r2SCAN+rVV10 predicts that Mo(110) slab, initially bare, with Br surface coverage of 4.8 atoms per square nanometre (0.84 nm^2 surface supercell) (remark: from a provisional projection) has a Br-Mo ICOHP (avg.), added Br attached to 3 Mo of -1.86 eV and an ICOBI_avg (Br–Mo) for added Br with 3 Br–Mo bonds of 0.30.